Formula & System & Theory & Minimum Ta–As interatomic distance in charge state +1 [angstrom] & off-centre displacement of the Ta atom at charge +1 [angstrom] & Minimum Ta–As interatomic distance in charge state 0 [angstrom] & off-centre displacement of the Ta atom at charge 0 [angstrom] \\
\hline
luzonite Ga$_{0.75}$Al$_{0.25}$As & Ta$_\text{Ga}$ center, chemically ordered alloy & DD-RSH-CAM & 2.50 & 0.02 & 2.52 & 0.01 \\